formula  case  functional  remark  result
glassy Ga2O3  O atom (neighbours Ga at 1.79 Å (which has 4 O), Ga at 1.79 Å (4 O)), defect-free, quenched sample 2, 1 eV broadening, energy scale calibrated to ZnO's measured peak  LAK with a full core hole on r2SCAN geometries  such values missed their lab check; a learned potential made the glass  onset of the O K-edge absorption (where the cross-section reaches 0.25 Mb) 531.85 eV; centroid of the O K-edge absorption (over 528 to 548 eV) 538.82 eV; peak energy of the O K-edge absorption (1st of 3 peaks) 533.9 eV; peak energy of the O K-edge absorption (2nd of 3 peaks) 539.1 eV; peak energy of the O K-edge absorption (3rd of 3 peaks) 543.5 eV
*CH3CO → *CH3C + *O over Ir(211)  -  harmonic transition-state theory on rev-vdW-DF2  this method missed its lab check on barriers  log10 of the forward rate constant in s⁻¹ (200 °C) -0.7; log10 of the forward rate constant in s⁻¹ (300 °C) 1.5; log10 of the forward rate constant in s⁻¹ (400 °C) 3.1; log10 of the backward rate constant in s⁻¹ (300 °C, per site at unit coverages) -1.0
B_Ti defect at a depth of 0.6 Å in Si/Ti-terminated C54-TiSi2(131)  axes a < b < c, B relaxes off the site  rev-vdW-DF2  this method missed its lab check on pure metals; metastable, as a structure with a displaced host atom lies over 1 eV lower; reference state: metastable, as the impurity lies lower away from the site  segregation energy (from the like site 4.6 Å deep, negative if this site is favored) -1.01 eV
gallium–barium neutral-atom pair in isolation  lowest electronic state found, positive if the Ba end is positive  scalar-relativistic r2SCAN  -  dipole moment (1.3 Å apart) 5.90 D; dipole moment (1.4 Å apart) 6.20 D; dipole moment (1.5 Å apart) 6.42 D; dipole moment (1.6 Å apart) 6.57 D; dipole moment (1.8 Å apart) 6.78 D; dipole moment (2 Å apart) 7.02 D